compound; space group; functional; result
W2NbB4; Immm; DFT-r2SCAN; "calculated density 12.14 g/cc; E_hull (compound itself excluded from the hull) 8 meV/atom; cohesive energy per atom 7.27 eV/atom; density of states at the Fermi level 0.30 per eV per atom"
PbTi2Sc; Cmcm; DFT-r2SCAN; "calculated density 6.87 g/cc; E_hull (compound itself excluded from the hull) -14 meV/atom; cohesive energy per atom 4.38 eV/atom; density of states at the Fermi level 0.53 per eV per atom"
Fe7Si4O16; P21/c; r2SCAN+U; "calculated density 4.25 g/cc; E_hull (compound itself excluded from the hull) 19 meV/atom"
orthorhombic Cu3TmBa2O7; -; DFT-PBEsol; "calculated density 7.46 g/cc; E_hull (compound itself excluded from the hull) 10 meV/atom; density of states at the Fermi level 0.28 per eV per atom"
Zn4Pd13La6; Im-3m; DFT-r2SCAN; "calculated density 8.98 g/cc; E_hull (compound itself excluded from the hull) -23 meV/atom; cohesive energy per atom 4.42 eV/atom; density of states at the Fermi level 0.39 per eV per atom"
NbNaS2; P63/mmc; r2SCAN+rVV10; "calculated density 4.23 g/cc; E_hull (compound itself excluded from the hull) -61 meV/atom; cohesive energy per atom 4.96 eV/atom"
Nb2CuSr3O9; C2/m; DFT-r2SCAN; "calculated density 5.62 g/cc; E_hull (compound itself excluded from the hull) 15 meV/atom; cohesive energy per atom 6.05 eV/atom"
CoV3Hf2; R-3m; r2SCAN+rVV10; "calculated density 10.29 g/cc; E_hull (compound itself excluded from the hull) -17 meV/atom; cohesive energy per atom 5.68 eV/atom; density of states at the Fermi level 0.50 per eV per atom"